We ran r²SCAN on Sn$_{4}$PbMgSe$_{6}$ in No. 12 and found that its mean electron mass is 0.19 electron masses.
We ran r²SCAN on SrGeTe$_{2}$ in No. 123 (lattice fixed to that of CaGeTe$_{2}$) and found that its mean electron mass is 0.09 electron masses.
We ran DFT-LDA on In$_{3}$Al$_{2}$B$_{3}$P$_{8}$ in No. 16 (+2% isotropic strain within the (010) plane) (remark: doubtful) and found that its mean electron mass is 0.33 electron masses.
We ran DFT-LDA on MgCd$_{3}$Zn$_{2}$S$_{6}$ in No. 156 (-1% isotropic strain within the (11$\bar{2}$0) plane) and found that its mean electron mass is 0.16 electron masses.
We ran GGA-PBEsol on BaSrLi$_{2}$P$_{2}$ in No. 164 and found that its mean electron mass is 0.45 electron masses.
We ran BEEF-vdW on MgPb$_{4}$SSe$_{4}$ in No. 87 (external pressure of 1.5 GPa) and found that its mean electron mass is 0.22 electron masses.
When GeSi$_{5}$ in No. 164 ([0001] axis strained by +2%, remaining dimensions unchanged) is calculated with DFT-LDA (remark: doubtful: the gap is so narrow that the bands may be inverted), the mean electron mass is 0.27 electron masses.
When Ag$_{2}$ScAlO$_{4}$ in No. 166 is calculated with mBJ, the mean electron mass is 0.61 electron masses.